Computed values

Formula; Space group; System; Method; Remark; Result
BaSr2RhO5; Immm; (010) surface, 11.9 Å film; DFT-PBEsol; -; theoretical band gap 0.00 eV
NbHf3VC5; Imm2; (010) face, 4.5 Å thick film; PET-MAD-S 1.6 (machine-learned potential); -; surface energy 1.83 J/m²
A15 PtTi3; -; Re_Ti defect, 1 out of 24; HISS; doubtful: the cells may differ in a second way, such as a distortion that only some of them made, so their differences needn't come from the stated change; density of states within about 0.4 eV of the Fermi level 0.563 states/eV per atom
HfSeTe; P21/m; two-dimensional (2D) nanosheet, 1 ML; rev-vdW-DF2; -; density of states within about 0.2 eV of the Fermi level 0.175 states/eV per atom
AlGa2As3; P3m1; Si_Al defect (site 2 of 2), 1 out of 6; DFT (r2SCAN); -; "lattice constant a 4.029 Å; lattice constant c 19.53 Å; mean distance from the doped site to its 4 nearest neighbours 2.424 Å; change in volume per atom 0.405 %"
CdAg2P2S6; -; P_Ag⁰ defect in a sheet, 33-atom supercell, elemental reference states; vdW-DF2; doubtful: it includes the strain energy of another functional's geometry; formation energy 2.14 eV
Sr2Ta2O7 (strontium pyrotantalate); C2/m; (110) face, 5.6 Å thick film; DFT (r2SCAN); -; surface energy 0.70 J/m²
CaLa2O2; I4/mmm; -; DFT (r2SCAN); -; density of states within about 0.2 eV of the Fermi level 0.825 states/eV per atom